Task: estimate the r²SCAN+rVV10 result for CdP6ON10 in C2/m.
Answer: volume per atom 10.7 Å³/atom